Computed values

Sr/Ta co-substituted Pca2₁ HfO2 (Sr on 6.25% of cation sites, Ta on 12.5% of cation sites), no applied stress, random alloy modelled by one Hf26Ta4Sr2O64 SQS, single-domain, axis convention: 1 the longest axis, 3 parallel to P on the fluorite-referenced branch / DFT (PBEsol) (remark: not checked against measurements) / elastic constant C11 332 GPa / elastic constant C22 371 GPa / elastic constant C33 378 GPa / elastic constant C23 130 GPa / elastic constant C13 110 GPa / elastic constant C12 133 GPa